First-principles data

## tetragonal AuIr₄Ni (P4/mmm, no. 123)
HSE results
N(E) within ~0.2 eV of E_F: 0.619 states/eV per atom
polycrystalline shear modulus in the Voigt-Reuss-Hill approximation: 138.2 GPa
VRH-averaged elastic modulus E: 357.6 GPa
C11: 534.4 GPa
C12: 178.6 GPa
C13: 211.8 GPa